Computed values

## a-InGaO (In:Ga = 1:1), O atom (bonded to 3 In and 1 Ga; 2.99 Å from the defect) at an O vacancy holding two H (charge 0; as two H on metals; the missing O was bonded to 1 In and 2 Ga; nearest metals Ga at 1.9 Å, Ga at 2.0 Å, In at 2.2 Å, In at 3.2 Å and Ga at 3.2 Å)
LAK on r²SCAN geometries results
remark: such values missed their lab check; a learned potential made the glass
¹⁷O quadrupole coupling constant (C_Q): 2.58 MHz

## bare Ru(0001), full inhibitor layer of methanesulfonic acid (bound by MeSO3H → CH3SO3* + ½ H2), 1.57 nm² cell, 5.7 molecules per nm²
RPBE//r²SCAN+rVV10 results
remark: r2SCAN+rVV10 missed its lab check on layers' densities and losses
mean energy of reaction per molecule: -0.15 eV
adsorption reaction energy of the weakest-bound molecule in the layer (negative = exothermic): 1.00 eV

## CsCl-type IrGa (space group Pm-3m)
PBEsol results
lattice parameter a: 3.020 Å
measured: a = 3.004 Å (CsCl type)

## Mo (110), bare, tricarbonyl(cycloheptatriene)molybdenum adsorbed on a full inhibitor layer of trimethoxy(propyl)silane (bound by Si(nPr)(OMe)3 → SiC5H13O2* + CH2O* + ½ H2; 2.0 per nm²), less one molecule per cell,, surface cell area 1.54 nm²
r²SCAN+rVV10 results
remark: not checked against measurements; a structure isn't fully relaxed
adsorption energy for molecular (undissociated) adsorption, negative if favourable: -2.50 eV

## In2O3 (Ia-3) with La on 6.25% of the In sites (1.9×10²¹ cm⁻³), periodic array of neutral dopants, site beside 6 O, at the undoped r2SCAN lattice, site symmetry 2, no spin-orbit coupling
HSE06 on r²SCAN geometries results
remark: this method missed its lab check; another form is close in energy, and other methods may prefer it
theoretical doped-minus-undoped band gap difference using the host-like band edges: 0.289 eV

## isolated neutral Ca–Zn diatomic system, lowest-energy electronic solution found, vs. two non-interacting atoms
scalar-relativistic CCSD(T) results
remark: not checked against measurements
interatomic potential energy U(r) at r = 0.6 Å: 589.3 eV
interatomic potential energy U(r) at r = 0.7 Å: 336.3 eV
interatomic potential energy U(r) at r = 0.8 Å: 206.9 eV
interatomic potential energy U(r) at r = 0.9 Å: 133.9 eV
interatomic potential energy U(r) at r = 1 Å: 88.77 eV
interatomic potential energy U(r) at r = 1.1 Å: 59.46 eV

## Co-doped 2H-WS2 monolayer (free-standing) with Co replacing W and a neighbouring adsorbed H atom
dielectric-dependent range-separated hybrid r²SCAN results
remark: a charge is only barely stable
charge state with the lowest formation energy at midgap EF: 0.00 e
upper end of the range of stable charges: 1 e
minimum stable charge state: -2 e

## a-InGaO (In:Ga = 2:1), O atom (bonded to 1 In and 2 Ga; to 2 In and 2 Ga without the defect; 2.77 Å from the defect) at an O vacancy holding one H (charge +1; as H on metal; the missing O was bonded to 2 In and 1 Ga; nearest metals In at 2.0 Å, In at 2.1 Å, Ga at 2.8 Å, In at 3.1 Å and Ga at 3.2 Å)
LAK on r²SCAN geometries results
remark: such values missed their lab check; a learned potential made the glass; includes a lasting rearrangement of the glass; the sign means little, as η is near 1
¹⁷O quadrupole coupling constant (C_Q): 4.95 MHz

## hexagonal La2O3 (space group P-3m1), Se on O's site, on the 1a site with 6 La + 6 O neighbours at a mean 2.94 Å
r²SCAN with HSE06 band edges results
remark: a further charge may be stable
q_max (stable charge states): 0.00 e
lowest thermodynamically stable charge state: -1 e

## OH-terminated α-cristobalite SiO2(101) bearing 4.9 single Si–OH groups per square nanometer, Si atom (in C4H12N2Si; bonded to 2 N, and to O of the surface) of the adsorbed product of the step O-SiH(NMe2)2* + H → O-Si(NMe2)2* + H2 (earlier: SiH(NMe2)3 binds at O-H and loses NMe2 as HNMe2), adsorbed at a surface density of 0.61 × 10¹⁴ per cm²
r²SCAN on r²SCAN+rVV10 geometries results
remark: the product may have lower forms
atoms-in-molecules (AIM) charge on Si in the ground state: 2.30 e
Bader charge on core-ionised Si, counting the hole's positive charge: 2.31 e
ground-state spin moment on the silicon atom: 0.25 μB
local spin moment of Si in the presence of the core hole: 0.19 μB
increase in the adsorbate's Bader electron population with the core hole (an overestimate of the charge transfer): 0.23

## fragmentation of an isolated Mo(CO)3(PF3) molecule into Mo(CO)2(PF3)⁻ and CO upon electron attachment
r²SCAN-D4//ωB97X-D3(BJ) results
remark: not checked against measurements
thermochemical threshold Eth(0 K): 0.25 eV

## N dangling bond (back-bonded to two Si atoms) with added H near the Si3N4/Si(001) interface, 0.6 Å from interface 2 on the amorphous Si3N4 side
r2SCAN results
remark: one site in one model; a lower structure may be missing; not checked against measurements
binding energy (positive if bound) relative to interstitial H 4.3 Å into the amorphous Si3N4 (Fermi level at the VBM of Si): 1.12 eV
binding energy (positive if bound) relative to interstitial H 4.3 Å into the amorphous Si3N4 (Fermi level at mid-gap of Si): 1.12 eV
binding energy (positive if bound) relative to interstitial H 4.3 Å into the amorphous Si3N4 (Fermi level at the CBM of Si): 1.00 eV

## amorphous oxide with a metal composition of In:Ga:Zn = 3:1:1, Ga atom (bonded to 4 O at 1.83 to 1.89 Å) (the higher in coupling of 2 such), quenched sample no. 1, free of defects
LAK on r²SCAN geometries results
remark: such values missed their lab check; a learned potential made the glass
⁷¹Ga quadrupole coupling constant (C_Q): 22.3 MHz

## gaseous IrFCl2⁺, doublet, cation of: dichlorofluoroiridium
ωB97M-V//ωB97X-D3(BJ) results
remark: a ground state's spin is unsure
electronic energy difference E(quartet) − E(doublet): 0.03 eV

## regular Hf-O bond near the interface of HfO2/nitrided SiO2 on Si(001), 1.1 Å into the amorphous SiO2 from interface 2, the first interface of SiO2 with HfO2, total charge 0, reaction: Hf-O + H2 → Hf-H + H-O
r2SCAN results
remark: one path at one site in one model; the bonds that change differ from those named; an end point may not be fully relaxed; only H's modes are counted, with one too many at the saddle; not checked against measurements
ΔZPE of the forward barrier for H: 0.164 eV
ΔE_ZPE‡ (forward, D): 0.116 eV
zero-point vibrational energy correction to the reverse activation barrier, ordinary hydrogen (¹H): -0.046 eV
zero-point vibrational energy correction to the reverse activation barrier, deuterium isotope: -0.033 eV
ΔE_ZPE (reaction, H): 0.210 eV
difference in zero-point energy between products and reactants, with deuterium: 0.148 eV

## the reaction MoCl4(g) + 3 SiH3N(CH3)2(g) → MoSi2(s) + SiCl4(g) + 3 CH3NCH2(g) + 6 H2(g)
ωB97M-V with measured sublimation enthalpies and rev-vdW-DF2's formation energy of the solid results
remark: this method missed its lab check
heat of reaction at 298 K (ΔH): -1.24 eV